DFT results

Within r2SCAN+rVV10, the (0001) face of Rb₂NaP (space group No. 194) is found to have a surface formation energy of 0.17 J m⁻².

The (0 1 1) face of Ho(TeO₃)Cl (space group No. 62) was studied in r2SCAN+rVV10, where its surface formation energy equals 0.83 J m⁻².

The (111) surface of CaO3 (space group Aea2) was studied in r2SCAN (remark: may be polar), where its surface formation energy equals 0.97 J m⁻².

Within r2SCAN, the (0001) surface of Ni10ZnP3 (space group P-3m1) (no spin) is found to have a surface formation energy of 1.71 J m⁻².

The (010) surface of La3Ni2In7 (space group Cmmm) (no spin) was studied in r2SCAN, where its surface formation energy equals 0.66 J m⁻².

The (100) surface of Cd2ZnSe3 (space group Imm2) was studied in r2SCAN+rVV10, where its surface formation energy equals 0.48 J m⁻².

The (202̄1) face of 211 MAX phase Ta₂AlC was studied in r2SCAN, where its surface formation energy equals 2.41 J m⁻².

Within r2SCAN, the (11-2) surface of HgNb2O6 (space group C2/m) is found to have a surface formation energy of 0.61 J m⁻².

Within r2SCAN+rVV10, the (112̄0) face of CeMo₆S₈ (space group No. 148) is found to have a surface formation energy of 0.85 J m⁻².

Within r2SCAN, the (1 1 0) face of Cd₂Ge₂Sb₃N (space group No. 5) is found to have a surface formation energy of 0.43 J m⁻².

The (201) surface of Pt2HfSi (space group Pnma) was studied in r2SCAN, where its surface formation energy equals 1.76 J m⁻².

The (0 0 1) face of Co₄Zn₃ (space group No. 139) was studied in r2SCAN, where its surface formation energy equals 0.96 J m⁻².

The (1 1 2) face of scheelite-type potassium tetraoxorhenate(VII) was studied in r2SCAN, where its surface formation energy equals 0.22 J m⁻².

The (1 1 6) face of CdZnMnTe₃ (space group No. 44) was studied in r2SCAN, where its surface formation energy equals 0.32 J m⁻².

The (310) surface of LaTi2Pd2 (space group C2/m) was studied in r2SCAN (remark: perhaps lowered by a distortion), where its surface formation energy equals 1.22 J m⁻².

The (1 0 7) face of Ca₅Ac₂ (space group No. 139) was studied in r2SCAN, where its surface formation energy equals 0.55 J m⁻².